DFT results

* tetragonal WRu3Al2 (space group P4/mmm, No. 123), +2% biaxial strain in the (100) plane: HISS lowest optical phonon frequency at Γ (imaginary shown as negative) 109.7 cm^-1
* tetragonal Y3Fe2In (space group P4/mmm, No. 123): DFT-r2SCAN (remark: doubtful: it relaxed to a cell whose proportions differ from the given one's by over 8%) lowest optical phonon frequency at Γ (imaginary shown as negative) 58.89 cm^-1
* Fr2AgGaF6 (space group Fm-3m), +0.75% biaxial strain in the (111) plane: DFT-r2SCAN lowest optical phonon frequency at Γ (imaginary shown as negative) 60.46 cm^-1
* orthorhombic Ca2PF (space group Pmmn, No. 59): PBEsol+D3 lowest optical phonon frequency at Γ (imaginary shown as negative) 92.93 cm^-1
* WRu4Al3 (space group P4/mmm): PET-OMat-S (machine-learned potential) lowest optical phonon frequency at Γ (imaginary shown as negative) 124.6 cm^-1
* triclinic antimony tribromide (space group P-1, No. 2): SevenNet-l3i5+D3(BJ) (machine-learned potential) lowest optical phonon frequency at Γ (imaginary shown as negative) 11.31 cm^-1
* ScPt2Sn (space group I4/mmm): DFT-PBEsol lowest optical phonon frequency at Γ (imaginary shown as negative) 31.87 cm^-1
* NaSr2AcTe2Se2 (space group P2/m), +3% uniaxial strain along [010]: DFT-PBEsol lowest optical phonon frequency at Γ (imaginary shown as negative) 40.80 cm^-1